Computed values

| Compound | System | Method | Result |
|---|---|---|---|
| gaseous SeBr2 | name: selenium dibromide | ωB97M-V without VV10//ωB97X-D3(BJ) | total dipole moment 0.72 D |
| gaseous Zr(NH2NH)Cl3 | - | ωB97X-D3(BJ) | permanent dipole moment 5.54 D |